KTlBr2 (P4/mmm, no. 123) by DFT-PBEsol -> (∂Eg/∂T)_V at T ≈ 300 K (fixed cell) -0.834 meV/K, PBEsol high-frequency dielectric constant 3.6, ε0 (PBEsol) 14.8, ⟨ħω⟩ of the polar modes (PBEsol) 14 meV
Sr2Ir2In (C2/c, no. 15) by DFT-r2SCAN -> mean atomic volume 24.9 Å³ per atom
Li5Mn3N6 (P31m, no. 157) by DFT-r2SCAN -> mean atomic volume 8.5 Å³ per atom
BiSeI (P3m1) by r²SCAN+rVV10 -> magnetization M 0.00 μB per atom
La(OH)3·H2O (P1, no. 1) by r²SCAN+D4 -> formation enthalpy -1.74 eV atom⁻¹
LiMgAlH6 (P-31c, no. 163) by DFT-r2SCAN -> magnetization M 0.00 μB per atom
WCoSi (Imma, no. 74) by DFT-r2SCAN -> G-modulus 188.3 GPa
BaPt5Ge3 (Cmcm, no. 63) by DFT-r2SCAN -> magnetization M 0.00 μB per atom